Calculated properties

Q: What does DFT (PBEsol) give for a (100)-oriented surface of BaZnO2 (barium zincate) (space group Pna2_1, orthorhombic) (9.5 Å film)?
A: The surface energy is 0.49 J/m2.

Task: estimate the BEEF-vdW result for the Mg2YAs2 (10-11) surface (space group P-3m1, trigonal) (13.1 Å film) (remark: doubtful: it includes the strain energy of another functional's geometry).
Answer: surface energy 0.64 J/m2